DFT results

1. amorphous HfO2 with 6.7 OH per nm², carrying the product of MoOCl4 → MoOCl3* + Cl*, H2 adsorbed, 1.19 nm² cell: optB88-vdW//r2SCAN+rVV10 (remark: not checked against measurements; one patch of a glass that a learned potential made; the precursor's own reaction is doubtful; the reference surface relaxed to a lower form) ΔE_ads for the molecularly adsorbed state (negative = stable) -0.04 eV
2. gaseous AgF2⁺, triplet, cation of: silver difluoride: PBE0-D3(BJ)//ωB97X-D3(BJ) (remark: the singlet is spin-contaminated, so the true gap is probably about twice this; a ground state's spin is unsure) triplet-to-singlet electronic energy change 0.01 eV
3. a-InGaZnO (In:Ga:Zn = 1:3:6), defect-free: r²SCAN (remark: such values missed their lab check; a learned potential made the glass) ¹⁷O C_Q magnitude averaged over sites and over 4 quenched models 3.54 MHz, smallest site-averaged ¹⁷O C_Q magnitude among 4 quenched models 3.25 MHz, ¹⁷O NMR quadrupolar coupling C_Q (mean absolute value, maximum over 4 melt-quench models) 3.78 MHz, scatter (1σ) of the mean size of the quadrupole coupling C_Q of ¹⁷O (over 4 quenched samples) 0.23 MHz, mean size of the quadrupole coupling C_Q of ⁶⁷Zn (mean over 4 quenched samples) 22.9 MHz, mean size of the quadrupole coupling C_Q of ⁶⁷Zn (lowest of 4 quenched samples) 21.7 MHz
4. the reaction Ta((CH3)3CN)(N(CH3)2)3* + H* → Ta((CH3)3CN)(N(CH3)2)2* + HN(CH3)2* on Si-terminated TaSi2(10-12): rev-vdW-DF2 (remark: the saddle is only one stage's, and another may be higher; DFT didn't follow the whole path) breaking Ta-N bond distance at the TS 2.16 angstrom, forming N-H bond distance at the TS 1.69 angstrom, imaginary frequency of the transition state (magnitude, rigid slab) 951 cm-1, Bader charge on the adsorbate in the transition state (net) -0.41 e, zero-point energy correction to the forward activation energy -0.10 eV